Si–Si bond scission by aqueous HF₂⁻ in Si(SiH₃)(SnH₃)(OH)-SiH₃ (SiGeSn cluster model), plus 3 explicit H2O, etchant conc. 1 M, proceeding associatively | ωB97M-V/C-PCM//B3LYP-D4 (remark: this method missed its lab check; no saddle was found, so a constrained structure stands in for it) | ΔG(separated reactants → TS2) for Si–Si bond cleavage at 25 °C: 69.5 kJ/mol